First-principles data

* (010)-oriented KAuSe surface (space group Cmcm), t_film = 8.1 Å: DFT-HSE06 γ_surf 0.15 J/m²
* B4 magnesium selenide, substitutional bismuth on the selenium site (Bi_Se), 1 out of 36: DFT-r2SCAN energy of substitution 4.16 eV
* (11-20)-oriented Y2Cu2GeSn surface (space group P3m1), t_film = 8.7 Å: HISS (remark: doubtful: it includes the strain energy of another functional's geometry) γ_surf 1.44 J/m²
* La3Ni2N3SbP (space group Cmcm): DFT-PBEsol electronic DOS in a window of about ±0.4 eV centered on the Fermi energy 0.335 states/eV per atom, excess enthalpy over a mechanical mixture of I4/mmm La3Ni2N3P2 and I4/mmm La3Ni2N3Sb2 19.01 meV/atom
* La4SbP2Se (space group P2/m), substitutional arsenic on the phosphorus site (As_P) (site 1 of 2), 1 out of 8: DFT-r2SCAN electronic DOS in a window of about ±0.4 eV centered on the Fermi energy 0.305 states/eV per atom
* In4GaAs3Sb2 (space group Cm): DFT-r2SCAN atomic volume 29.8 A^3/atom
* (11-20)-oriented Ta2NbWC4 surface (space group R3m), t_film = 4.7 Å: DFT-r2SCAN work function Φ 4.29 eV
* Si4C (space group R-3m), (11-20) surface, 7.0 Å film: DFT-HSE06 (remark: doubtful: it includes the strain energy of another functional's geometry) γ_surf 1.14 J/m²
* SnGe13 (space group R3m): DFT-HSE06 theoretical largest energy gap near the Fermi level 0.217 eV, theoretical gap between the highest occupied and lowest unoccupied levels 0.217 eV
* MgCdHgS3 (space group Imm2), (010) surface, 4.1 Å film: DFT-HSE06 ionization energy 6.45 eV
* Ag2CdSnS4 (space group Pm): SCAN theoretical gap between the highest occupied and lowest unoccupied levels 0.000 eV
* (101)-oriented Ca5Pd4Ag surface (space group P4/mmm), t_film = 13.7 Å: GAM work function Φ 3.25 eV
* Ta2NbW4 (space group Cm), neutral tungsten vacancy (V_W) (site 3 of 4), 28 atoms per supercell, pure elements as reference: PET-OMAD-S (machine-learned potential) defect formation enthalpy ΔH_f 3.89 eV
* LaYAgAl (space group P4mm), (110) surface, 5.0 Å film: DFT-PBEsol work function Φ 3.02 eV
* AcHO2 (space group P21/m), (100) surface, 13.0 Å film: DFT-HSE06 theoretical E_gap 4.23 eV
* Co3Pt5 (space group P4/mmm), (110) surface, 9.5 Å film: BEEF-vdW (remark: doubtful: it includes the strain energy of another functional's geometry) γ_surf 2.05 J/m²